Calculated properties

[r2SCAN molecular dynamics] β-Si3N4(0001) with 6.0 Si–H bonds and 6.0 NH groups per nm², recoil ejection of SiH from the surface, T = 0 K, supercell area 1.50 nm², outward normal recoil of the whole SiH species, with its Si atom 1.16 Å deeper than the topmost atom and 3 Si–N bonds to the surface (remark: not checked against measurements): estimated outward translational kinetic energy of emitted Si(NH) far from the surface, given a recoil of 20.45 eV = 0.73 eV, estimated outward translational kinetic energy of emitted SiH far from the surface, given a recoil of 23.57 eV = 5.22 eV